DFT results

Crystal; Symmetry; Case; Method; Remark; Maximum zone-center phonon frequency (no LO-TO splitting) [1/cm]
calcium cobalt bismuth oxide Ca2CoBiO6; C2/m; -; PET-OMat-S (machine-learned potential); without LO-TO splitting; 542
Cd2Hg2S3Te; Pmmm; -; SevenNet-l3i5 (machine-learned potential); without LO-TO splitting; 199
cadmium yttrium oxide Cd3Y2O6; R3m; -; MACE-MPA-0 (machine-learned potential); without LO-TO splitting; 549
Y3Te2Se2; C2/m; -; DFT-PBEsol; without LO-TO splitting; 201
C18H8N4O2; C2/m; at 1 GPa; MACE-MPA-0+D3(BJ) (machine-learned potential); "doubtful: it relaxed to a cell whose proportions differ from the given one's by over 8%; without LO-TO splitting"; 3251
magnesium nitride Mg2N; R-3m; -; r2SCAN+D3(BJ); without LO-TO splitting; 514
cadmium ruthenium nickel carbide CdRuNi2C; P4/mmm; -; DFT-PBEsol; without LO-TO splitting; 514
intermetallic MoIr3Pt4; I4/mmm; -; PET-OMat-S (machine-learned potential); without LO-TO splitting; 197
potassium indium bromide KInBr3; R-3; -; SevenNet-l3i5 (machine-learned potential); without LO-TO splitting; 146
In6CN2; C2/m; -; DFT-PBEsol; without LO-TO splitting; 435
CuKPS4; I-4; -; PET-OMat-S (machine-learned potential); without LO-TO splitting; 482
zirconium tantalum nitride Zr3Ta5N8; Amm2; -; MACE-MPA-0 (machine-learned potential); without LO-TO splitting; 650
CrNi6Si; P4/mmm; -; MACE-MPA-0 (machine-learned potential); without LO-TO splitting; 270
tetragonal lutetium pyrogermanate; -; -; DFT-r2SCAN; without LO-TO splitting; 902
Hf3SnC4; Pm; -; PET-OMat-S (machine-learned potential); without LO-TO splitting; 1018
NbRh2Zn; I4/mmm; -; PET-OMat-S (machine-learned potential); without LO-TO splitting; 209